First-principles data

compound & space group & system & functional & remark & result & expt. \\
\hline
chalcopyrite zinc tin diarsenide & - & Ti at the Sn position, 25% Ti substitution & hybrid DFT (HSE06) & - & calculated largest spacing between adjacent energy levels near the Fermi level 1.183 eV; calculated E$_{gap}$ (HOMO-LUMO) 1.183 eV & undoped ZnSnAs2 (I-42d): band gap 0.7 eV \\
Cu$_{2}$BaO$_{2}$ & I4$_{1}$/amd, No. 141 & H at the O position, 1/12 substitution & hybrid DFT (HSE06) & - & calculated largest spacing between adjacent energy levels near the Fermi level 2.461 eV; calculated E$_{gap}$ (HOMO-LUMO) 0.000 eV & - \\
Mo$_{2}$WSe$_{2}$Te$_{4}$ & P-6m2, No. 187 & Sb at the W position, 1/4 substitution & DD-r2SCANH & doubtful: the k-mesh, or the interpolation on it, may be too coarse & calculated largest spacing between adjacent energy levels near the Fermi level 0.225 eV; net spin magnetisation per cell 0.500 Bohr magnetons; highest spin magnetic moment among all atomic sites 0.102 Bohr magnetons & - \\
In4Ga3P3As4 & Cm & - & hybrid DFT (HSE06) & - & calculated largest spacing between adjacent energy levels near the Fermi level 0.701 eV; calculated E$_{gap}$ (HOMO-LUMO) 0.701 eV & - \\